[optB88-vdW] tetragonal P2 Ru2 Y1 (I4/mmm): density of states within about 0.2 eV of the Fermi level = 0.398 states/eV per atom
[LDA] tetragonal Ga2 La1 Sc1 (P4/mmm), under uniaxial strain of -0.5% in the [001] direction: density of states within about 0.2 eV of the Fermi level = 0.592 states/eV per atom, mean Fermi velocity = 3.673 10⁵ m/s, energy relative to the unstrained cell = 0.158 meV/atom, uniaxial stress, positive in tension = -0.441 GPa
[rVV10] rhombohedral As2 Cd1 Ge2 (R3̄m): density of states within about 0.2 eV of the Fermi level = 0.301 states/eV per atom, elastic constant C11 = 97.53 GPa, elastic constant C12 = 35.23 GPa, elastic constant C13 = 27.75 GPa, elastic constant C33 = 66.61 GPa, elastic constant C44 = -0.79 GPa
[AM05] HfGe (P63/mmc), started as wurtzite: density of states within about 0.2 eV of the Fermi level = 0.159 states/eV per atom, energy relative to the Fm-3m structure = 429.4 meV/atom
[HSE06] tetragonal La1 Pt1 Si1 (I4₁md), (001) in-plane biaxial strain of -1%: density of states within about 0.2 eV of the Fermi level = 0.461 states/eV per atom, energy relative to the unstrained cell = 2.101 meV/atom, mean in-plane stress, positive in tension = -1.602 GPa
[r2SCAN] monoclinic Au4 Pd1 Sn1 (C2/m), (010) in-plane biaxial strain of +2.25%: density of states within about 0.2 eV of the Fermi level = 0.329 states/eV per atom, energy relative to the unstrained cell = 4.783 meV/atom, mean in-plane stress, positive in tension = 1.615 GPa
[r2SCAN] trigonal Au1 Pd1 (P3m1): density of states within about 0.2 eV of the Fermi level = 0.955 states/eV per atom, mean Fermi velocity = 3.485 10⁵ m/s, Drude plasma energy (mean over directions) = 5.308 eV, Drude plasma energy (in the basal plane) = 5.574 eV, Drude plasma energy (along c) = 4.731 eV, resistivity times mean free path, ρλ (mean over directions) = 9.768 10⁻¹⁶ Ω m²
[HSE06] tetragonal Ge4 Ni2 Ti1 Zr1 (P4mm), at 15 gigapascals: density of states within about 0.2 eV of the Fermi level = 0.425 states/eV per atom
[rev-vdW-DF2] Sn2GePb5 (R3m): density of states within about 0.2 eV of the Fermi level = 0.264 states/eV per atom
[HSE06] cubic Co1 Fe1 Si1 W1 (F4̄3m): density of states within about 0.2 eV of the Fermi level = 0.318 states/eV per atom, spin polarisation near the Fermi level = 82.81 %, shear modulus (Hill average) = 97.61 GPa, Young's modulus (Hill average) = 258.5 GPa, elastic constant C11 = 327.7 GPa, elastic constant C12 = 204.1 GPa
[vdW-DF-C09] hexagonal Ga1 Zr2 (P6₃/mmc): density of states within about 0.2 eV of the Fermi level = 0.943 states/eV per atom
[optB88-vdW] rock-salt InAs, under uniaxial strain of -3% in the [110] direction: density of states within about 0.2 eV of the Fermi level = 0.607 states/eV per atom, mean Fermi velocity = 7.836 10⁵ m/s, uniaxial stress, positive in tension = -1.920 GPa
[LDA] TaW5Ti2 (I4/mmm): density of states within about 0.2 eV of the Fermi level = 1.056 states/eV per atom
[PBEsol] tetragonal Cu1 Ge1 Ti1 (P4/nmm), in the ZrCuGe lattice: density of states within about 0.2 eV of the Fermi level = 0.598 states/eV per atom, Drude plasma energy (mean over directions) = 3.740 eV, Drude plasma energy (in the basal plane) = 3.760 eV, Drude plasma energy (along c) = 3.699 eV, resistivity times mean free path, ρλ (mean over directions) = 14.23 10⁻¹⁶ Ω m², resistivity times mean free path, ρλ (in the basal plane) = 14.77 10⁻¹⁶ Ω m²
[WC] hexagonal Al1 Ni1 Ta1 (P6̄m2): density of states within about 0.2 eV of the Fermi level = 0.822 states/eV per atom, mean Fermi velocity = 2.302 10⁵ m/s
[PBEsol] orthorhombic Hf1 Ni5 (Cmmm), (100) in-plane biaxial strain of -3% (remark: doubtful: the average over energy may be far from the value at the Fermi level itself, and can even change the other way): density of states within about 0.2 eV of the Fermi level = 0.950 states/eV per atom